First-principles data

| compound | symmetry | system | measured | method | result |
|---|---|---|---|---|---|
| scheelite-type PbWO4 | I41/a | (001) surface, 12.3 Å film | bulk PbWO4 (scheelite, I41/a): band gap 3.9 eV | HSE06@PBE | calculated lowest direct band-gap energy E_dir 4.741 eV |
| Al2NP | No. 160 | (11-20) surface plane, 6.9 Å film | - | PBE+D3 | valence band maximum below the vacuum level 5.30 eV |